With HSE06, we obtain for MgGaBO4 [Cmcm] a calculated least direct gap of 5.05 eV and a calculated band gap with spin-orbit coupling of 4.91 eV.